DFT results

Within LDA on rescaled PBEsol geometries, the A-type step on the (111) surface of cobalt metal (Fm-3m) (vicinal model: unreconstructed (335), single-height steps, terrace width = 7.8 Å) (remark: such dipoles came out smaller than the few measured ones) is found to have a step dipole per period along the edge (positive values lower the work function) of 0.192 D. Within RPBE on rescaled PBEsol geometries, the step along [01-1] (that of faces tilted towards (111)) on the (211) surface of W (Im-3m) (unreconstructed, one layer high, from the vicinal (533) surface with terraces 14.6 Å wide) (remark: rough, as it depends on the slab's thickness; such dipoles came out smaller than the few measured ones) is found to have a step dipole per period along the edge (positive values lower the work function) of 0.158 D.